Computed values

With r2SCAN, we obtain for Os diffusion via vacancies in cubic Mo (molybdenum) in Im3̄m, #229 (on Mo's site, paired with a vacancy of Mo) a QTAIM (Bader) net atomic charge of Os at the saddle point of -0.93 e, a magnetic moment of Os at the transition state of 0 Bohr magnetons, a V_rel (saddle point) of -7.5 Å3 and a nearest osmium-molybdenum distance at the transition state of 2.64 Å.